| Formula | Space group | System | Method | Remark | Result |
|---|---|---|---|---|---|
| reaction MoO2(acac)2* → MoO(acac)2* + O* on Mo(110) precovered with 9.1 O per nm² | - | 1.75 nm² cell, acac: acetylacetonate | optB88-vdW//rev-vdW-DF2 | the same calculation in rev-vdW-DF2 missed its lab check on clean surfaces' barriers; the saddle is mainly another motion than the bond's breaking; it binds differently on the clean surface | transition-state energy relative to that on the clean surface, both referenced to the gas phase 1.11 eV |
| BeTe | F-43m | under [110] uniaxial tensile stress | PBEsol | not checked against measurements | engineering tensile strain at peak stress 27.5 % |
| LiF | Fm-3m | in shear on (111) along [11-2], other stresses relaxed | r²SCAN | past the first instability in r2SCAN | smallest lithium–fluorine separation at maximum stress between atoms that were neighbours at zero strain 1.75 Å; length of the longest original Li–F bond at the stress maximum 2.35 Å |
| sinoite (Si2N2O) | - | carbon at the nitrogen position complexed with nitrogen on the oxygen site, lowest-energy configuration for each charge state | DD-r2SCAN | not checked against measurements | Ω_rel for q = +1 with EF at the valence-band maximum -3.3 Å3; relaxation volume in charge state +1 with the Fermi level at the conduction band minimum 6.9 Å3 |
| polar Pca2₁ Hf0.5Zr0.5O2 containing Lu on 6.25% of cation sites together with compensating O-site vacancies on 1.56% of O sites | - | biaxially strained (0%) (111) film, single Hf15Zr15Lu2O63 SQS, coherent polarization reversal, O-crossing path through Pbcm (cation planes traversed) | PBEsol | the same calculation in r2SCAN+rVV10 missed its lab check; real films switch at far lower fields | intrinsic coercive field from max. dE/dP along the path, forward switching 18.3 MV/cm; intrinsic Ec from the steepest slope of the path (backward) 17.1 MV/cm |
| Li+Ti co-substituted GaN in the zinc blende structure (cation site fractions: Li 2.08%, Ti 4.17%) | - | zero pressure, one Ga45Ti2LiN48 SQS | LDA | not checked against measurements | energy relative to the wurtzite-type (B4) structure 18.5 meV per formula unit |
| CoSi2 | Fm-3m | one excess B atom, having replaced one Co by kick-out, that Co pushed off its site | LAK + defect scattering theory | not checked against measurements; less reliable, as a host atom has left its site; probably only metastable against splitting into two defects | Δρ0/c in the dilute limit 17.2 μΩ cm per at.% |
| amorphous gallium-zinc oxide (1:2 Ga:Zn) | - | O atom (bonded to 2 Ga and 1 Zn; 1.73 Å from the defect) at interstitial H (charge +1; as a hydroxyl; nearest metals Zn at 2.3 Å, Zn at 2.5 Å, Ga at 2.6 Å, Zn at 2.8 Å and Ga at 2.9 Å) | r²SCAN | not checked against measurements; a learned potential made the glass; includes a lasting rearrangement of the glass; without the cell's charged background, about 0.2 eV higher per unit of positive charge; with the core hole its sign may differ | O 1s binding energy shift without final-state effects, relative to the O average in the defect-free film -0.05 eV; initial-state O 1s core-level shift (CLS) from the same atom's binding energy in the pristine structure 0.07 eV |